a missing Si atom near the SiO₂/4H-SiC(1-100) interface (in 4H-SiC at 1.0 Å from interface 1, a (3C, 1O)-coordinated site) was studied in HSE06 (remark: one site in one model; one charge is only metastable; includes a wider rearrangement of the stack; its rebonding leaves an atom further out short of a bond; not converged with the cell's size; this method missed its lab check), where its defect level (-2/-3) above EV of 4H-SiC equals 3.77 eV, its (-2/-3) level below EC of 4H-SiC equals -0.64 eV, its E(-2/-3) − EV, with EV of amorphous SiO₂ equals 5.92 eV, its (-2/-3) charge transition level below the CBM of amorphous SiO₂ equals 1.55 eV, its defect level (-3/-4) above EV of 4H-SiC equals 3.48 eV and its (-3/-4) level below EC of 4H-SiC equals -0.35 eV.